Calculated properties

When Ru(C6H6)(chd)* → Ru(cyclo[CCHCHCHCHCH])(chd)* + H* on Ru(10-15) with 5.9 CO/nm² preadsorbed (1.69 nm² cell, chd: 1,3-cyclohexadiene) is calculated with rev-vdW-DF2 (remark: this method missed its lab check on clean surfaces' barriers; any barrier to entering the layer is left out), the transition-state energy referenced to the vapour-phase reactant is -3.38 eV. When NH3* dissociating into NH2* and H* on Mo (110) precovered with 1.1 methylbenzene per square nanometre (surface cell area 1.75 nm²) is calculated with RPBE//rev-vdW-DF2 (remark: any barrier to entering the layer is left out), the transition-state energy referenced to the vapour-phase reactant is 0.35 eV. When the reaction CH3CH(CH3)OH* → CH3CH(CH2)OH* + H* on Ir(111) precovered with 1.9 (EtCp) per nm² (1.61 nm² cell) is calculated with r²SCAN+rVV10//rev-vdW-DF2 (remark: the same calculation in rev-vdW-DF2 missed its lab check on clean surfaces' barriers; any barrier to entering the layer is left out), the transition-state energy referenced to the vapour-phase reactant is -0.08 eV.